First-principles data

With DFT-LDA, we obtain for BaZrO3 (perovskite) (-3% biaxially strained (001) film, I4/mcm structure, pseudo-cubic axes a ≤ b, single-domain fixed-strain response at 0 K) (remark: not checked against measurements) a mean static permittivity of 40.5, a static permittivity normal to the film of 64.4, a static permittivity along a of 28.6, a static permittivity along b of 28.7 and a static permittivity along c of 64.4.

Calculations on tetragonal ZrO2 in P42/nmc with Al at 3.12% and Gd at 3.12% of the cation sites and O vacancies at 1.56% of the O sites for charge neutrality (fully relaxed, single Zr30AlGdO63 SQS) with r²SCAN+rVV10 (remark: this method missed its lab check) yield a mean static permittivity (at fixed strain) of 41.9, a lowest principal static permittivity (at fixed strain) of 19.8, a middle principal static permittivity (at fixed strain) of 50.1 and a highest principal static permittivity (at fixed strain) of 55.9.

With DFT (PBEsol), we obtain for cation-codoped polar orthorhombic HfO2 containing Sc (12.5% of cation sites) and Nb (12.5% of cation sites) (fully relaxed, single Hf24Sc4Nb4O64 SQS) a mean static permittivity (at fixed strain) of 24.7, a static permittivity along the long axis a (at fixed strain) of 22.1, a static permittivity along b (at fixed strain) of 27.1 and a static permittivity along the polar axis c (at fixed strain) of 24.8.

With r²SCAN+rVV10, we obtain for Si-doped polar orthorhombic HfO2 (Pca2₁) with Si on 6.25% of cation sites (film orientation (001), +1% biaxial strain, Hf30Si2O64 simulation cell, one quasi-random structure) (remark: not checked against measurements; the polar phase is strongly distorted) a mean static permittivity (at fixed strain) of 24.1, a static permittivity normal to the film (at fixed strain) of 26.4, a mean optical permittivity of 4.62, a static permittivity along the long axis a (at fixed strain) of 18.6, a static permittivity along b (at fixed strain) of 27.4 and a static permittivity along the polar axis c (at fixed strain) of 26.4.

Calculations on P21/c monoclinic ZrO2 with cation-site La (6.25%) and anion-site H (3.12%) (fully relaxed, single Zr30La2O62H2 SQS) with r2SCAN meta-GGA yield a mean static permittivity (at fixed strain) of 20.9, a lowest principal static permittivity (at fixed strain) of 17.3, a middle principal static permittivity (at fixed strain) of 21.9 and a highest principal static permittivity (at fixed strain) of 23.3.

Calculations on the 8-formula-unit BaTiO3 perovskite supercell with 7 Hf substituted for Ti (one quasi-random cell, stress-free, space group Pm-3m, pseudocubic axes a ≤ b ≤ c, single domain at 0 K and fixed strain) with r²SCAN+rVV10 with PBEsol's Born charges and ε∞ (remark: this method missed its lab check) yield a mean static permittivity of 109, a static permittivity along a of 109, a static permittivity along b of 109 and a static permittivity along c of 109.

Calculations on monoclinic HfO2, space group P21/c (in-plane lattice fixed to the polar phase's (001) plane at -3% biaxial strain, most stable orientation of this phase) with DFT-LDA (remark: not checked against measurements) yield a mean static permittivity (at fixed strain) of 16.5, a static permittivity normal to the film (at fixed strain, with its long axis along the film's normal and its twofold axis in the film's plane) of 14.2, a mean optical permittivity of 5.04, a lowest principal static permittivity (at fixed strain) of 13.9, a middle principal static permittivity (at fixed strain) of 17.2 and a highest principal static permittivity (at fixed strain) of 18.4.

With DFT (PBEsol), we obtain for nickel-doped Hf0.5Zr0.5O2 in the polar Pca2_1 phase, Ni on 9.38% of cation sites with compensating V_O on 4.69% of O sites (fully relaxed, single Zr15Hf14Ni3O61 SQS) (remark: the gap is narrow, which makes responses unsure) a mean static permittivity (at fixed strain) of 23.9, a static permittivity along the long axis a (at fixed strain) of 20.6, a static permittivity along b (at fixed strain) of 25.3 and a static permittivity along the polar axis c (at fixed strain) of 25.8.

With DFT-LDA, we obtain for Al,Gd-codoped m-HfO2 (P21/c), 3.12% Al and 3.12% Gd per cation site, compensating V_O on 1.56% of O sites (fully relaxed, single Hf30AlGdO63 SQS) a mean static permittivity (at fixed strain) of 17.7, a lowest principal static permittivity (at fixed strain) of 14.9, a middle principal static permittivity (at fixed strain) of 18.6 and a highest principal static permittivity (at fixed strain) of 19.5.

Calculations on cation-codoped polar orthorhombic HfO2 containing In (12.5% of cation sites) and Nb (12.5% of cation sites) (fully relaxed, single Hf24In4Nb4O64 SQS) with DFT (PBEsol) yield a mean static permittivity (at fixed strain) of 24.6, a static permittivity along the long axis a (at fixed strain) of 21.8, a static permittivity along b (at fixed strain) of 26.9 and a static permittivity along the polar axis c (at fixed strain) of 24.9.

With r2SCAN meta-GGA, we obtain for baddeleyite-type (P21/c) HfO2 with Al substituting 6.25% of the cations, dopant-compensating vacancies on 1.56% of the O sites and additional uncompensated vacancies on 1.56% of the O sites (fully relaxed, single Hf30Al2O62 SQS) (remark: not checked against measurements) a mean static permittivity (at fixed strain) of 17.3, a mean optical permittivity of 4.59, a lowest principal static permittivity (at fixed strain) of 14.6, a middle principal static permittivity (at fixed strain) of 17.8 and a highest principal static permittivity (at fixed strain) of 19.6.

With r²SCAN+rVV10 with PBEsol's Born charges and ε∞, we obtain for an anatase cell of 8 TiO2 units in which scandium replaces 2 of the titanium atoms and fluorine replaces 2 of the oxygen atoms (lowest-energy config. found, stress = 0, SG C2/m, ideal anatase axes, a ≤ b, single domain, const. strain, T = 0 K) (remark: this method missed its lab check) a mean static permittivity of 32.7, a static permittivity along a of 39.1, a static permittivity along b of 41.4 and a static permittivity along c of 17.5.

With r2SCAN meta-GGA, we obtain for the P21/c monoclinic phase of Hf0.5Zr0.5O2 with Ni dopants at 6.25% of cation sites and charge-neutralizing O vacancies at 3.12% of sites (fully relaxed, single Hf15Zr15Ni2O62 SQS) a mean static permittivity (at fixed strain) of 18.0, a lowest principal static permittivity (at fixed strain) of 15.2, a middle principal static permittivity (at fixed strain) of 18.9 and a highest principal static permittivity (at fixed strain) of 20.0.

Calculations on gadolinium-doped ZrO2 in the polar Pca2_1 phase, Gd on 6.25% of cation sites with compensating V_O on 1.56% of O sites (film orientation (001), 0% biaxial strain, Zr30Gd2O63 simulation cell, one quasi-random structure) with DFT-LDA (remark: not checked against measurements) yield a mean static permittivity (at fixed strain) of 27.5, a static permittivity normal to the film (at fixed strain) of 34.1, a mean optical permittivity of 5.41, a static permittivity along the long axis a (at fixed strain) of 21.2, a static permittivity along b (at fixed strain) of 27.2 and a static permittivity along the polar axis c (at fixed strain) of 34.1.

With r²SCAN+rVV10, we obtain for polar orthorhombic (Pca21) ZrO2 with Y on 6.25% of the cation sites and compensating vacancies on 1.56% of the O sites ((111) film at -2% biaxial strain, one quasi-random Zr30Y2O63 cell) (remark: not checked against measurements) a mean static permittivity (at fixed strain) of 24.4, a static permittivity normal to the film (at fixed strain) of 24.9, a mean optical permittivity of 4.97, a static permittivity along the long axis a (at fixed strain) of 20.2, a static permittivity along b (at fixed strain) of 24.8 and a static permittivity along the polar axis c (at fixed strain) of 28.3.

Calculations on rutile TiO2 with 5 Hf for Ti in 8 formula units (one quasi-random cell, stress-free, space group Imm2, the ideal rutile cell's axes a ≤ b, single domain at 0 K and fixed strain) with DFT (PBEsol) (remark: the same calculation in r2SCAN+rVV10 missed its lab check; the cell is polar, so this may be a frozen ferroelectric's response; undoped rutile TiO2 comes out much too soft) yield a mean static permittivity of 46.6, a static permittivity along a of 43.0, a static permittivity along b of 43.0 and a static permittivity along c of 53.8.